First-principles data

## Ba3RuCrO7 (space group I4mm)
PBE+U results
formation energy: -2.54 eV per atom

## TeI2 (space group P42/mnm)
LDA results
formation energy: -0.31 eV per atom

## HgZnSeTe (space group R3m)
PBE+D3 results
formation energy: -0.35 eV per atom

## Hf2SeSCl4 (space group P4/mmm)
rev-vdW-DF2 results
formation energy: -1.49 eV per atom

## CuNi (space group Cmmm)
MACE-MPA-0 (machine-learned potential) results
formation energy: 0.07 eV per atom

## NbZrPb2O6 (space group Pmm2)
SevenNet-l3i5 (machine-learned potential) results
formation energy: -2.16 eV per atom

## AuTeI (space group P2_1/c)
PET-OMAD-S (machine-learned potential) results
remark: doubtful: it includes the strain energy of another functional's geometry
formation energy: -0.16 eV per atom

## Na2O (space group P63/mmc)
PBEsol results
remark: doubtful: it includes the strain energy of another functional's geometry
formation energy: -1.06 eV per atom
expt.: Na2O (anti-fluorite, Fm-3m): formation enthalpy -99.4 kcal/mol (298 K)

## LiAgSnSb2 (space group P-4m2)
PBE results
formation energy: -0.15 eV per atom

## Sn3SiS4Se4 (space group P-3m1)
LDA results
remark: doubtful: it includes the strain energy of another functional's geometry
formation energy: -0.38 eV per atom

## Hg3S2Se (space group P3m1)
LDA results
formation energy: -0.31 eV per atom

## TaNb2N3 (space group P-6m2)
PBEsol results
formation energy: -1.37 eV per atom

## V2BiLiO7 (space group P2_1)
PBE+U results
formation energy: -2.27 eV per atom

## ScCd2NbO6 (space group P4/mmm)
PW91 results
remark: doubtful: it includes the strain energy of another functional's geometry
formation energy: -2.13 eV per atom

## AlCuH4 (space group Cmmm)
PET-MAD-S 1.6 (machine-learned potential) results
remark: doubtful: it includes the strain energy of another functional's geometry
formation energy: 0.13 eV per atom

## TiSSe (space group P3m1)
LDA results
formation energy: -1.33 eV per atom